Simulation summary

[r²SCAN] SrNi2In3 (Cmcm, #63): mean interband ε2 from 800 to 2500 nm = 26
[r²SCAN] Bi5O2S5 (C2/m, #12): mean interband ε2 from 800 to 2500 nm = 7.2